Simulation summary

## gas-phase reaction SiCl(OH)3 → SiCl(OH)2 + OH
CCSD(T)//PBE0-D3(BJ) results
remark: not checked against measurements
BDE at 298 K: 565.6 kJ/mol

## amorphous HfO2 on monolayer MoS2, Hf atom (bonded to 5 O at 1.93 to 2.13 Å; 2.6 Å from the defect's centre; 2.2 Å into the amorphous HfO2 from the interface) at an O vacancy (charge +2; 2.1 Å into the amorphous HfO2 from the interface) in a stack
PBEsol ΔSCF on HSE06+D3(BJ) geometries results
remark: atoms' shifts narrowly missed their lab check; one small model of the interface; the frozen core made Hf's shifts 21% too large in test molecules
defect-induced shift in the Hf 4f binding energy of the same atom: 0.43 eV
contribution of initial-state effects to the hafnium 4f XPS shift compared with the same atom without the defect: 0.34 eV
final-state relaxation contribution to the Hf 4f BE shift vs. the same atom with no defect: 0.09 eV

## H2 on NH-terminated θ-TaN(0001), a complete NH layer occupying the next N sites, molecularly adsorbed at 1.12 per nm²
r²SCAN+rVV10 results
remark: an idealized termination
adsorbate charge state from Bader charge analysis (net charge, electron gain negative): 0.00 e
ΔΦ: 0.01 eV

## amorphous phase of InGaZnO4 (3 K/ps quench), O atom (bonded to 1 Ga and 2 Zn; to 1 In, 1 Ga and 2 Zn without the defect; 3.84 Å from the defect) at interstitial H (charge -1; as a hydroxyl; nearest metals Ga at 2.3 Å, Ga at 2.5 Å, In at 2.7 Å, In at 2.9 Å and Ga at 2.9 Å)
r2SCAN meta-GGA results
remark: such values missed their lab check; a learned potential made the glass; it may ionize in a larger cell; metals trap two of the electrons, and in HSE06 such forms are almost never as stable as charge +1; includes a lasting rearrangement of the glass
NQCC C_Q for ¹⁷O: 5.18 MHz
asymmetry ηQ of the quadrupole coupling tensor: 0.85

## SiBrCl2* → SiCl2* + Br* on Si-terminated TiSi(210) (b < c < a)
harmonic transition-state theory on RPBE//rev-vdW-DF2 results
log10 k_fwd (s⁻¹) at 200 °C: 11.9
log10 k_fwd (s⁻¹) at 300 °C: 12.0
log10 k_fwd (s⁻¹) at 400 °C: 12.1
log10 of the site-normalized backward rate constant in s⁻¹ at unit coverages, 300 °C: 11.6

## fivefold site of GaF3(01-12), ligand transfer F* + SiCl2(CH3)2 → Cl* + SiFCl(CH3)2, which hands Cl to a top Ga atom (originally bonded to 5 F), 2.01 nm² slab cell
HSE06-D3(BJ)//r²SCAN+rVV10 results
remark: not checked against measurements
initial-state adsorption energy E_ads (negative values indicate binding): -0.99 eV
ΔE from separated reactants to adsorbed products, prior to desorption: -1.43 eV

## loss of one H atom from adsorbed AlHF to the W(110) surface, leaving AlF* and H*
harmonic transition-state theory on rev-vdW-DF2 results
remark: this method missed its lab check on barriers
log10 k_fwd (s⁻¹) at 200 °C: 12.8
log10 k_fwd (s⁻¹) at 300 °C: 12.9
log10 k_fwd (s⁻¹) at 400 °C: 12.9
log10 of the site-normalized backward rate constant in s⁻¹ at unit coverages, 300 °C: 11.5

## Br on Se's site in free-standing monolayer 1T-ZrSe2
HSE06 hybrid DFT results
remark: depends on the cell's size; a lower bound, as the guest's own compounds aren't counted; not checked against measurements
E_f(q = 0), Zr-rich, μ_Br = μ(solid Br): -2.36 eV
E_f(q = 0), Se-rich, μ_Br = μ(solid Br): -0.01 eV

## Ru(PF3)* dissociation into Ru* and PF3* on P-precovered Ru(0001) (5.9 P/nm²), slab cell with a surface area of 1.02 nm²
harmonic transition-state theory on rev-vdW-DF2 results
remark: this method missed its lab check on clean surfaces' barriers; the surface itself rearranges; an adsorbed state may be short-lived; the barrier may be too low, as DFT didn't follow the whole path
log10 of the site-normalized backward rate constant in s⁻¹ at unit coverages, 300 °C: 4.0

## fragmentation of adsorbed SiH3SiH2 into SiH3 and SiH2 adspecies on Si-terminated TaSi2(10-12)
r²SCAN+rVV10//rev-vdW-DF2 results
remark: not checked against measurements
energy change of the surface reaction, each species adsorbed on its own: -0.31 eV

## ZnO, O-site As (AsO), charge -1, atom: Zn with 3 O at 1.99 Å and 1 As at 2.28 Å, 2.3 Å from the defect
r2SCAN meta-GGA results
ground-state q_Bader(Zn): 1.03 e
Δq_Bader(Zn) relative to the pristine bulk: -0.24 e

## CrB-type NbB (space group Cmcm)
RPBE results
remark: not checked against measurements
specific Sharvin conductance, (111) plane: 0.503 ×10¹⁵ S/m²
average Sharvin conductance per unit area over all plane orientations: 0.521 ×10¹⁵ S/m²

## perovskite SrHfO3, (111) film at 0% biaxial strain, space group Pnma, pseudocubic axes a ≤ b ≤ c
DFT-LDA results
remark: the same calculation in r2SCAN+rVV10 missed its lab check; r2SCAN+rVV10 missed a lab check of how strain shifts anatase's soft mode
soft-mode frequency ωs in the a direction: 128 cm⁻¹
frequency of the soft mode polarized along b: 190 cm⁻¹
frequency of the soft mode polarized along c: 190 cm⁻¹
fractional soft-mode contribution to ε_ion along a: 0.25
soft-mode dielectric strength normalised to the sum over all polar phonons (E ∥ b): 0.20
Δε_soft/ε_ion along c: 0.20

## wurtzite AlN (space group P63mc), interstitial C, charge +1, spin 1/2, about Cs symmetry, nucleus: Al with 3 N at 1.85 to 1.86 Å and 1 C at 1.95 Å, 2.72 Å from the atom with the most spin, mean of 2 alike
HSE06 hybrid DFT results
remark: the isotropic part lacks core polarization
principal ²⁷Al hyperfine coupling of smallest magnitude: 115 MHz
intermediate-magnitude principal value of the ²⁷Al hyperfine tensor: 115 MHz
aluminum-27 A-tensor principal value with the largest magnitude: 160 MHz

## rock salt YTe, geometry optimized at the r²SCAN level
LAK + Boltzmann transport with a constant relaxation time results
remark: the same calculation in r2SCAN missed its lab check on Hall coefficients for a constant mean free path; without dispersion, so weakly bound layers or chains may lie too far apart; the lattice has imaginary phonons at 295 K in one or more functionals
low-field Hall coefficient R0 at T = 295 K: -2.86 ×10⁻¹⁰ m³/C

## wurtzite GaN (space group P63mc), Ge on N's site, net spin 1 μB at charge +4 and 2 μB at charge +3, in a metastable form at charge +4
HSE06 hybrid DFT results
remark: it has rearranged away from the named sites; one charge is never the lowest (negative U); the same atoms are lower as another defect; the spin is unsure; a lower electronic state was found; one vibration describes it poorly; such values missed their lab check
Huang-Rhys parameter for charge state +4, from the relaxed geometry of charge state +3: 35
accepting-mode phonon energy ħΩ for charge state +4, along the +4/+3 configuration coordinate: 20 meV
Huang-Rhys parameter for charge state +3, from the relaxed geometry of charge state +4: 81
accepting-mode phonon energy ħΩ for charge state +3, along the +4/+3 configuration coordinate: 22 meV
free-to-bound emission linewidth at 0 K (electron capture in charge state +4): 0.38 eV